Computed values

| crystal | case | theory | remark | ⁶⁷Zn NMR quadrupolar coupling parameter C_Q [MHz] |
|---|---|---|---|---|
| amorphous form of InGaZnO4 | Zn atom (bonded to 4 O at 1.96 to 2.06 Å), melt-quench model no. 6, without defects | r2SCAN with semicore states | such values missed their lab check; a learned potential made the glass | -15.6 |